Computed values

DFT-r2SCAN predicts that gallium substituting for copper in tetragonal CuAl2 (copper dialuminide) (I4/mcm) (remark: not checked against measurements) has a ΔE_f relative to the most stable Ga site (Cu-rich limit set by E_f = 0 for a native defect) of 1.07 eV, a ΔE_f relative to the most stable Ga site (Al-rich limit set by E_f = 0 for a native defect) of 0.00 eV and a formation energy relative to the most stable Ga site, at the midpoint of the chemical potential range of 0.40 eV.